beta-gallium(III) oxide, C interstitial defect (C_i), spin-polarized, total moment 1 μB at charge state +3 and 0 μB at charge state +2, not the lowest-energy structure but a metastable one at charge state +2 / r2SCAN (remark: one charge is never the lowest (negative U); this method missed its lab check) / triple donor level (3+/2+) above Ev 1.40 eV / triple donor level (3+/2+) below Ec 1.62 eV
hexagonal lanthana, missing O atom (V_O), 4-fold La-coordinated O site, mean distance 2.39 Å, total magnetic moment 0 μB for q = +2 and 1 μB for q = +1, metastable configuration for q = +1 / DD-r2SCAN / double donor level (2+/+) above Ev 4.17 eV / double donor level (2+/+) below Ec 1.86 eV
h-boron nitride (P6_3/mmc, hexagonal), C interstitial defect (C_i) / DD-RSH-CAM (remark: a lower state may be missing; this method missed its lab check) / double donor level (2+/+) above Ev 2.18 eV / double donor level (2+/+) below Ec 4.55 eV / donor level (+/0) above Ev 2.45 eV / donor level (+/0) below Ec 4.28 eV / acceptor level (0/-) above Ev 2.90 eV / acceptor level (0/-) below Ec 3.83 eV
zinc-blende SiGe (F-43m, cubic), Zn interstitial defect (Zn_i), ordered alloy, total magnetic moment 1 μB for q = +1 and 0 μB for q = 0 / DD-r2SCAN / donor level (+/0) above Ev 0.48 eV / donor level (+/0) below Ec 0.62 eV
alpha-silicon nitride, As at the N position (As_N), Wyckoff position 6c, coordinated by 3 Si at an average distance of 1.73 Å / HSE06 (remark: the host's gap may be too narrow) / double donor level (2+/+) above Ev 0.97 eV / double donor level (2+/+) below Ec 5.16 eV / donor level (+/0) above Ev 1.22 eV / donor level (+/0) below Ec 4.91 eV / transition level (0/2-) above Ev 4.90 eV / transition level (0/2-) below Ec 1.23 eV
vanadium substitutional V_Hf in free-standing ML 1T-HfS2 / r2SCAN+rVV10 (remark: the carrier is lower when delocalised; such values missed their lab check) / transition level (2+/0) above Ev -0.42 eV / transition level (2+/0) below Ec 2.04 eV / vacuum-referenced (+2/0) charge transition level -7.13 eV
HfZrO4 (P21), interstitial Cu, an ordered alloy / r2SCAN with HSE06 band edges (remark: a lower state may be missing; less sure for a partly filled d or f shell; the carriers may be the host's own; the host's gap may be too narrow) / triple donor level (3+/2+) above Ev 0.77 eV / triple donor level (3+/2+) below Ec 4.94 eV / double donor level (2+/+) above Ev 2.06 eV / double donor level (2+/+) below Ec 3.65 eV / transition level (+/-) above Ev 4.48 eV / transition level (+/-) below Ec 1.23 eV
intra-sublayer S divacancy in free-standing 1T-phase monolayer SnS2 / rev-vdW-DF2 (remark: the same atoms are lower as another defect; such values missed their lab check) / acceptor level (0/-) above Ev 1.77 eV / acceptor level (0/-) below Ec -0.29 eV / vacuum-referenced (0/-1) charge transition level -5.18 eV